Simulation summary

According to optB86b-vdW, an antiparallel bilayer of Bi2SeTe2 midway between AbCaB CbAcB and AbCaB AcBaC stacking (stacking notation starts at the bottom, capitals mark anions) (remark: not checked against measurements; sensitive to the choice of valence shells) has an energy relative to AbCaB CbAcB stacking of 30.94 meV per unit cell and an interlayer distance between facing atomic planes of 3.159 Å.
According to DFT-LDA, an antiparallel bilayer of Bi2Se3 in AbCaB BaCbA stacking (stacking notation starts at the bottom, capitals mark anions) (remark: not checked against measurements) has an energy relative to AbCaB CbAcB stacking of 133.77 meV per unit cell and an interlayer distance between facing atomic planes of 3.486 Å.
At the HSE06-D3(BJ) on r2SCAN+rVV10 geometries level, an antiparallel bilayer of Sb2Te3 in AbCaB BaCbA stacking (stacking notation starts at the bottom, capitals mark anions) (remark: not checked against measurements; sensitive to the layer spacing, which this method didn't relax) shows an energy relative to AbCaB CbAcB stacking of 223.54 meV per unit cell.